Simulation summary

Task: estimate the r²SCAN+rVV10 result for In2GeF4 (I4/mmm, tetragonal).
Answer: C13 22.37 GPa, C33 48.04 GPa, C44 19.09 GPa, Poisson's ratio (Voigt–Reuss–Hill average) 0.294, longitudinal acoustic velocity (polycrystalline average) 3.461 km s⁻¹ and isotropic aggregate VS 1.871 km s⁻¹

Q: What does PBEsol give for Ru2Rh4In5Ga (I4mm, tetragonal) (+2% uniaxial strain along [110])?
A: The wavenumber of the lowest-lying optical phonon at the Brillouin zone centre (negative if imaginary) is 67.46 1/cm.

Task: estimate the EV93 result for CsLaS2O8 (P-3m1, trigonal) (remark: doubtful).
Answer: directional harmonic mean hole mass ⟨1/mh*⟩⁻¹ 3.034 mₑ

Q: What does r2SCAN give for CuMg2AlS4 (I-4, tetragonal)?
A: The formation enthalpy is -1.32 eV/atom.

Q: What does HSE06 give for MgCdO2 (Pmmn) (on the lattice of MgZnO2)?
A: The theoretical energy band gap is 3.22 eV.

Q: What does r2SCAN give for Sr2Ni2Ru2Si3Ge (C2, monoclinic) (+1.5% biaxial strain in the (001) plane, other dimensions held) (remark: without LO-TO splitting)?
A: The highest optical phonon frequency at Γ is 409 1/cm.

Task: estimate the rev-vdW-DF2 result for NbW2Mo5 (I4/mmm).
Answer: density of electronic states g(E) within roughly 0.2 eV on either side of the Fermi level 0.532 states/eV per atom

Q: What does r2SCAN give for Sn3SiGe4 (Cm, monoclinic) (+3% uniaxial strain along [001], other dimensions held)?
A: The mean nearest-neighbour (NN) spacing is 2.557 Å, the minimum first-shell coordination distance d_min of Ge is 2.485 Å and the d_max from Ge to its first coordination shell is 2.671 Å.

Q: What does PBEsol give for CsBiSTe (R3m)?
A: The formation enthalpy is -0.71 eV/atom.

Task: estimate the PBEsol result for W3NbC2N2 (Pmm2).
Answer: density of electronic states g(E) within roughly 0.2 eV on either side of the Fermi level 0.254 states/eV per atom, Voigt–Reuss–Hill shear modulus 252.3 GPa, Hill-averaged Young's modulus 621.1 GPa, Poisson's ratio (Voigt–Reuss–Hill average) 0.231, longitudinal acoustic velocity (polycrystalline average) 7.183 km s⁻¹ and isotropic aggregate VS 4.249 km s⁻¹

Q: What does PBEsol give for InGaAl4P2As4 (Cm, monoclinic) (+3% biaxial strain in the (100) plane)?
A: The strain energy per atom is 19.20 meV/atom and the average in-plane stress (σxx + σyy)/2 (tensile > 0) is 4.317 GPa.

Task: estimate the BEEF-vdW result for LaPtSb (P3m1, trigonal).
Answer: in-plane ρ0 × λ (⊥ c) 39.45 10⁻¹⁶ Ω m² and ρ0λ along c 27.74 10⁻¹⁶ Ω m²